Simulation summary

At the r²SCAN+rVV10 level, a single Au adatom on the Ag(100) surface shows a closest Ag separation at the energetically most favourable adsorption site of 2.72 angstrom, a had at the global-minimum site (zero at the clean surface's outermost atom) of 1.74 angstrom, a Bader charge in the ground-state adsorption site of -0.34 e and a magnitude of the Hirshfeld atomic spin population N↑ − N↓ of the adatom at the minimum-energy site of 0.00 μB.